DFT results

TaNbN2 in P-3m1, substitutional S on the N site, doped with 5.56% sulfur by r2SCAN -> a-axis lattice constant 2.941 Å, c-axis lattice parameter 5.919 Å, mean dopant-site bond length (CN = 6) 2.381 Å, ΔV/V (per-atom volumes) 2.382 %